Calculated properties

With PBE, we obtain for the (100) surface plane of Hf₄CN in Cmmm (t_film = 11.4 Å) an avg. NN distance r_NN of 2.235 angstrom, a vertical distance between the film's topmost and bottommost nuclei of 10.35 angstrom and a smallest interatomic separation of 2.182 angstrom.
Calculations on a nanosheet of rhombohedral dibismuth triselenide in R3̄m (3 layers thick) with r2SCAN+D3(BJ) yield an avg. NN distance r_NN of 2.896 angstrom, a separation of the outermost nuclei along the surface normal of 26.50 angstrom and an average spacing between neighboring layers of 9.757 angstrom.
Calculations on the (112̄0) surface plane of ordered AlP₀.₅As₀.₅ in R3m (t_film = 3.9 Å) with PBEsol yield an avg. NN distance r_NN of 2.332 angstrom, a vertical distance between the film's topmost and bottommost nuclei of 2.563 angstrom and a smallest interatomic separation of 2.298 angstrom.
Calculations on the (110) surface of TiAg in P4/nmm (8.0 Å film) with LDA yield an avg. NN distance r_NN of 2.740 angstrom, a vertical distance between the film's topmost and bottommost nuclei of 5.991 angstrom and a smallest interatomic separation of 2.689 angstrom.
With PBEsol, we obtain for the (112̄0) surface plane of ordered AlAs₀.₂Sb₀.₈ in R3m (t_film = 6.4 Å) an avg. NN distance r_NN of 2.603 angstrom, a vertical distance between the film's topmost and bottommost nuclei of 4.925 angstrom and a smallest interatomic separation of 2.432 angstrom.
With PBE, we obtain for the (001) surface plane of ordered Zr₀.₅Ti₀.₅O₂ in P2₁ (t_film = 10.3 Å) an avg. NN distance r_NN of 1.971 angstrom, a vertical distance between the film's topmost and bottommost nuclei of 9.415 angstrom and a smallest interatomic separation of 1.868 angstrom.
With LDA, we obtain for a (001) slab of W₂Re (around 13 Å thick, {110} surface in the parent cubic setting, substitutional Mo on the outermost W sites) an avg. NN distance r_NN of 2.627 angstrom, a separation of the outermost nuclei along the surface normal of 10.77 angstrom and a substituent–host nearest-neighbor distance in the film of 2.597 angstrom.
Calculations on the (112̄0) surface plane of ordered NiP₀.₅As₀.₅ in P6̄m2 (t_film = 5.2 Å) with PBEsol yield an avg. NN distance r_NN of 2.232 angstrom, a vertical distance between the film's topmost and bottommost nuclei of 3.586 angstrom and a smallest interatomic separation of 2.178 angstrom.